Simulation summary

We ran r2SCAN on r2SCAN+rVV10 geometries on the reaction Ge-Se + HCl → Ge-Cl + H-Se of one molecule with one Ge-Se bond in amorphous GeSe (at one 2.41 Å bond picked for a low transition state, with the attacked Ge bonded to 1 Se and 3 Ge, and the leaving Se to 2 Ge at an angle of 113° to the bond) (remark: barely checked against measurements; a learned potential made the glass; probably about 0.2 eV too low, to judge by coupled cluster on molecules; the attacked bond doesn't fully break) and found that its transition-state energy (relative to the free gas and the empty glass) is 0.52 eV and its activation barrier (from the molecule's lowest state beside the bond) is 0.82 eV.
We ran r2SCAN on r2SCAN+rVV10 geometries on the reaction Si-Si + H2 → Si-H + H-Si of one molecule with one Si-Si bond in glassy SiO_x at x = 1.5 (Si<sub>44</sub>O<sub>66</sub> structural model) (attack at Si bearing 2 O and 2 Si, leaving Si bearing 2 O and 2 Si at 97°, 115° and 117° to the reacting bond, one 2.36 Å bond chosen for low transition-state energy) (remark: barely checked against measurements; the glass is a bond-switching model; other bonds change too; probably about 0.2 eV too low, to judge by coupled cluster on molecules; the highest of 2 saddles) and found that its transition-state energy (relative to the free gas and the empty glass) is 1.85 eV and its activation barrier (from the molecule's lowest state beside the bond) is 1.43 eV.